Calculated properties

Q: What does CHGNet 0.3.0 (machine-learned potential) give for tetragonal CeFeSi (P4/nmm)?
A: The mean atomic volume is 18 Å³/atom.

Q: What does HSE06@PBE give for SrPbTe2 (R-3m)?
A: The theoretical smallest direct gap is 2.061 eV.

Q: What does PET-OMat-S (machine-learned potential) give for CuPt-ordered InGaP2 (R3m)?
A: The mean atomic volume is 24 Å³/atom.

Q: What does PBE give for a (111)-oriented slab of indium (~9 Å thick)?
A: The lattice constant a is 5.394 Å, the mean nearest-neighbour distance is 3.236 Å and the vertical height h between the lowest and highest atoms is 7.326 Å.

Q: What does revPBE give for monoclinic PbGe3Te4 (Cm) (remark: doubtful)?
A: The me* is 0.25 m0.

Q: What does PBE give for orthorhombic ordered Ta0.5Nb0.5As0.5P0.5 (Imm2)?
A: The mean density of states in a window of roughly ±0.2 eV centred on EF is 0.177 states/eV per atom.

Q: What does MACE-MPA-0 (machine-learned potential) give for monoclinic Si5C3Ge2 (Cm)?
A: The E_f is 0.1 eV/atom.

Q: What does PBEsol give for FeB-type titanium monosilicide (Pnma)?
A: The mean density of states in a window of roughly ±0.4 eV centred on EF is 0.423 states/eV per atom.

Q: What does LDA give for the zinc-blende Si0.5Ge0.5 (1 1 0) surface (9.9-Å-thick slab passivated with hydrogen)?
A: The electron affinity χ is 3.6 eV.

Q: What does LDA (VWN) give for the hexagonal Ru3Ga (0001) surface (P6_3/mmc) (10.8 Å thick film)?
A: The mean density of states in a window of roughly ±0.2 eV centred on EF is 1.312 states/eV per atom.

Q: What does PW91 give for the rhombohedral RuRh (11-20) surface (R-3m) (4.0 Å thick film)?
A: The work function Φ is 4.5 eV.

Task: estimate the PBE result for the point defect O(C) in cubic Zr4C3N (Pm-3m) (1 of 12 replaced).
Answer: mean density of states in a window of roughly ±0.4 eV centred on EF 0.216 states/eV per atom

Q: What does PBE give for the cubic lithium sulfide (1 1 0) surface (4.0 Å thick film)?
A: The surface formation energy is 0.5 J/m².

Task: estimate the PBE result for the point defect Hg(Ga) in A15 vanadium-gallium (Hg doping level: 25%).
Answer: lattice constant a 4.829 Å, average distance from the dopant site to its 12 nearest neighbors 2.793 Å and relative change in mean atomic volume 2.681 %

Task: estimate the r2SCAN result for the neutral point defect Sb(Ga) in trigonal GaAl2P2Sb (P3m1) (24-site supercell, all Δμ = 0 relative to the elemental phases) (remark: doubtful: it includes the strain energy of another functional's geometry).
Answer: E_form 2.7 eV

Q: What does PBEsol give for SiC3 (P-4m2)?
A: The theoretical E_gap is 1.1 eV.